Calculations on the initial uptake of tetrakis(dimethylamido)hafnium after the inhibitor butylphosphonic acid (100 Pa; a layer with a one-molecule gap in each cell wherever it stays) on OH-terminated Cu2O(100) (5.6 bridging groups per nm², a model for native Cu oxide) relative to OH-terminated amorphous HfO2 (6.7 groups per nm²) (under 10 Pa of precursor) with transition-state theory on optB88-vdW//r²SCAN+rVV10 (no better than guessing on published processes) (remark: r2SCAN+rVV10 missed its lab check on sticking probabilities; first steps on ideal surfaces, not a film's selectivity; one patch of a glass that a learned potential made; the limits are for a further step that takes 1 s or no time; this approach missed its lab check on selectivity; uptake on HfO2 may be too high; uptake on oxidised Cu is rough) yield a lower limit of log10 of the uptake rate on oxidised Cu over that on HfO2 at 350 °C of -21.3 and an upper limit of the base-10 logarithm of the uptake rate on oxidised copper relative to HfO2 at 350 °C of -19.7.